- TaN(11-20) (P-6m2)/NbGe2(0001) junction: r²SCAN+rVV10 work of separation 3.50 J/m², shortest distance across 2.40 Å, contact potential 0.309 eV
- Pa-3 ZnSe2(110) on I-42d AgGaTe2(110): r²SCAN+rVV10 work of separation 0.561 J/m², shortest distance across 2.48 Å, interface dipole -0.0317 eV
- Ir3Sb/a-Al2O3: r²SCAN with HSE06 band edges (remark: a learned potential made the glass; doubtful) hole barrier 3.69 eV
- GaTa on amorphous HfO2: r²SCAN (remark: a learned potential made the glass; this method failed a lab check: effective work function on HfO₂) effective work function 3.87 eV